Simulation summary

## HgPtPd4Se (#123)
r²SCAN, from the optical spectrum results
ħω_p (Drude): 3.33 eV

## CaTaO3 (Cmcm)
r²SCAN+rVV10, from the optical spectrum results
ħω_p (Drude): 3.39 eV

## HfTe3 (#12)
r²SCAN, from the optical spectrum results
ħω_p (Drude): 5.01 eV

## Ni3Lu2B6 (#65)
r²SCAN, from the optical spectrum results
ħω_p (Drude): 3.42 eV